Simulation summary

We ran HSE06 on neutral interstitial hydrogen (H_i) in Ag5AlCu6 [No. 8] (36-atom cell) and found that its density of states N(E) averaged over approximately E_F ± 0.4 eV is 0.209 states/eV per atom.
When a neutral chromium monovacancy (V_Cr) (next to 4 Cr and 4 Fe) in AlCr2Fe [No. 216] (32-atom cell) is calculated with BLYP (remark: doubtful), the density of states N(E) averaged over approximately E_F ± 0.4 eV is 0.938 states/eV per atom, the spin polarization near E_F is -48.81 %, the M_tot per cell is 13.32 Bohr magnetons and the largest local magnetic moment (spin contribution) is 1.812 Bohr magnetons.
When a neutral Ag-on-Sc antisite in ScAg2Sb [P4/mmm] (32-atom cell) is calculated with rev-vdW-DF2, the density of states N(E) averaged over approximately E_F ± 0.4 eV is 0.380 states/eV per atom.
When a neutral rhodium monovacancy (V_Rh) (4-fold site) in GaLa2Rh3Si4 [No. 115] (30-atom cell) is calculated with r2SCAN+SOC, the density of states N(E) averaged over approximately E_F ± 0.4 eV is 0.444 states/eV per atom.